| compound | space group | method | remark | ΔE_mix vs. P-62m NaS and P-62m LiS [meV/atom] |
|---|---|---|---|---|
| Li5NaS6 | Amm2, orthorhombic | r²SCAN | doubtful: it includes the strain energy of another functional's geometry | 18.70 |